{"formula": "LaPt6Ga4", "sg": "P-6m2", "case": "Si substitutional on Ga (9-fold site), 1 in every 12 substituted", "xc": "HISS", "density of states within about 0.4 eV of the Fermi energy [states/eV per atom]": 0.327}
{"formula": "MgTiIrRh", "sg": "F-43m", "case": "neutral Rh-on-Mg antisite, 32-atom cell", "xc": "r²SCAN", "density of states within about 0.4 eV of the Fermi energy [states/eV per atom]": 0.405}
{"formula": "BaPtCu", "sg": "P-6m2", "xc": "DFT-LDA", "density of states within about 0.4 eV of the Fermi energy [states/eV per atom]": 0.440}
{"formula": "TaNbS4", "sg": "I41md", "xc": "MS2", "density of states within about 0.4 eV of the Fermi energy [states/eV per atom]": 0.517}